{"compound": "YNbO₄", "space_group": "P-4m2, no. 115", "method": "DFT (PBEsol)", "harmonic average of the effective mass of holes over crystal directions [m0]": 1.362}
{"compound": "YBr", "space_group": "P-3m1, no. 164", "method": "vdW-DF-cx", "remark": "without LO-TO splitting", "highest-frequency Γ mode without LO–TO splitting [1/cm]": 229}